r²SCAN predicts that triclinic AgTiNbO5 (P-1) has a formation energy of -2.54 eV/atom.
r²SCAN+rVV10 gives ZnCO3·5H2O (P-1) a density of 2.35 g/cm³, an energy above competing phases of 26 meV/atom and a cohesive energy of 3.96 eV/atom.
r²SCAN+rVV10 predicts that Cu5Te2F (P1) has a magnetic moment of 0.01 μB/atom.
r²SCAN gives monoclinic B4C (Cm) a shear modulus of 212 GPa and a Young's modulus of 495 GPa. Experiment gives B4C (R-3m) a shear modulus of 190 GPa (300 K). Experiment gives B4C (rhombohedral, R-3m) a Young's modulus of 450 GPa (293 K).
r²SCAN predicts that hexagonal LiI (P6_3/mmc) has a shear modulus of 12 GPa and a Young's modulus of 30 GPa. Measurements on LiI (NaCl structure, Fm-3m) find a shear modulus of 10.89 GPa (polycrystal, 298 K, Voigt-Reuss-Hill average of single-crystal constants, from single-crystal elastic constants) and a Young's modulus of 27.45 GPa (polycrystal, 298 K, Voigt-Reuss-Hill average of single-crystal constants, from single-crystal elastic constants).
r²SCAN predicts that W3SiN5 (P321) has a formation energy of -0.71 eV/atom.
HSE06 gives rhombohedral LuCuTe2 (R-3m) a calculated least direct gap of 2.11 eV.
r²SCAN+rVV10 gives triclinic Au2GeSiP2 (P1) a formation energy of -0.20 eV/atom.
r²SCAN+U gives monoclinic LiCuMg3Ni3O8 (C2/m) a magnetic moment of 0.23 μB/atom.
PET-MAD, harmonic, on a structure that the potential relaxed and DFT didn't gives Sr3SnOS4 (I-43m) a lowest optical phonon at Γ (negative if imaginary) by a learned potential of 69 cm⁻¹, a highest phonon at Γ without the LO shift by a learned potential of 1131 cm⁻¹, a lowest phonon among the waves that double the cell (negative if imaginary) by a learned potential of 49 cm⁻¹, a most imaginary phonon (negative, or 0 if there is none) by a learned potential of 0 cm⁻¹, a top of the phonon spectrum by a learned potential of 1132 cm⁻¹ and a mean phonon frequency by a learned potential of 206 cm⁻¹.
r²SCAN gives rhombohedral Ni2Pd2Pt (R-3m) a density of 12.78 g/cm³, an energy above competing phases of 14 meV/atom, a cohesive energy of 4.69 eV/atom and a states at Fermi level of 0.48 per eV per atom.
r²SCAN gives orthorhombic ZnHfO3 (Imma) a density of 7.79 g/cm³, an energy above competing phases of 96 meV/atom and a cohesive energy of 6.11 eV/atom.
r²SCAN+rVV10 gives monoclinic MgHg3O4 (C2) a density of 10.11 g/cm³, an energy above competing phases of 63 meV/atom and a cohesive energy of 2.96 eV/atom.
r²SCAN gives monoclinic Lu2TiO5 (P2_1/c) (no spin) a volume of 11.8 Å³/atom.
diffusion Monte Carlo on cohesion (with LDA's fixed nodes, against r²SCAN+rVV10) predicts that zinc-blende AlSb has a correction by diffusion Monte Carlo to the cohesive energy of -0.13 eV per atom.
r²SCAN+rVV10 predicts that Pd5As3 (Pmm2) has a magnetic moment of 0.00 μB/atom.
r²SCAN predicts that monoclinic Sr2ZnO2(SeO4) (Pc) has a formation energy of -1.94 eV/atom.
PBEsol predicts that rhombohedral Li3Sc3MgCu4Ga4 (R3m) has a shear modulus of 45 GPa and a Young's modulus of 113 GPa.
r²SCAN predicts that monoclinic Ca2NbMoO6 (P2_1/c) has a bulk modulus of 177 GPa.
r²SCAN predicts that monoclinic Y2Sc2ZrP3 (P2_1/c) has a formation energy of -1.32 eV/atom.
HSE06 gives rhombohedral Sr2GaOsO6 (R-3) a magnetic moment of 0.15 μB/atom.
HSE06 gives hexagonal BaSO4 (P6_222) a calculated least direct gap of 6.96 eV and a calculated band gap with spin-orbit coupling of 6.96 eV.
r²SCAN+rVV10 predicts that monoclinic GaMoSbSe5 (C2) has a magnetic moment of 0.00 μB/atom.
r²SCAN predicts that triclinic Sr3Y2Sb4 (P1) has a density of 5.14 g/cm³, an energy above competing phases of 67 meV/atom and a cohesive energy of 3.90 eV/atom.
r²SCAN+rVV10 predicts that triclinic YPtTiTe5 (P-1) has a formation energy of -0.86 eV/atom.
r²SCAN gives rhombohedral TaVC2 (R-3m) a density of 10.49 g/cm³, an energy above competing phases of 62 meV/atom and a states at Fermi level of 0.35 per eV per atom.
r²SCAN gives orthorhombic BaSnRuO5 (Pbam) a formation energy of -1.84 eV/atom.
r²SCAN predicts that BaBiZnF7 (P21/c) has a calculated least direct gap of 5.27 eV.
r²SCAN+U gives monoclinic Cu2NiO3 (C2) a volume of 9.7 Å³/atom.
r²SCAN+rVV10 predicts that monoclinic Si2CO2 (P2_1) has a formation energy of -1.64 eV/atom.
r²SCAN+rVV10 predicts that monoclinic CoAl2Se4 (P2_1/m) has a volume of 22.6 Å³/atom.
r²SCAN predicts that monoclinic Sr2CoRh (P2/m) has a volume of 31.0 Å³/atom.